Calculated properties

Calculations on Ni2CuSi4 (R-3m) with r2SCAN yield a Ni 3d PDOS per atom integrated over occupied states of 8.9, an occupied Ni 3d band center relative to the Fermi level of -3.39 eV, a Cu 3d PDOS per atom integrated over occupied states of 9.7, an occupied Cu 3d band center relative to the Fermi level of -3.62 eV, a Si 3p PDOS per atom integrated over occupied states of 2.9 and an occupied Si 3p band center relative to the Fermi level of -4.49 eV. Calculations on FrIn(SeO4)2 (P-3) with r2SCAN yield an O 2p PDOS per atom integrated over occupied states of 4.9 and an occupied O 2p band center relative to the valence band maximum of -1.91 eV. With r²SCAN+rVV10, we obtain for C4H7AgN2O3 (C222_1) a N 2p PDOS per atom integrated over occupied states of 4.0, an occupied N 2p band center relative to the valence band maximum of -5.72 eV, a H 1s PDOS per atom integrated over occupied states of 0.5 and an occupied H 1s band center relative to the valence band maximum of -6.52 eV. With r²SCAN+rVV10, we obtain for K2Ag2TeSe4 (C2/m) a K 3p PDOS per atom integrated over occupied states of 6.0, an occupied K 3p band center relative to the Fermi level of -14.19 eV, an Ag 4d PDOS per atom integrated over occupied states of 9.8, an occupied Ag 4d band center relative to the Fermi level of -3.86 eV, a Te 5s PDOS per atom integrated over occupied states of 2.0 and an occupied Te 5s band center relative to the Fermi level of -11.90 eV.